an isolated Zn adatom at the B-type step (triangular microfacet) on Rh(111) was studied in r2SCAN+rVV10 (remark: this method missed its lab check on metal adatoms; the slab's magnetism may be an artefact), where its adsorption energy at the step's foot, from the free atom (negative if bound) equals -2.808 eV.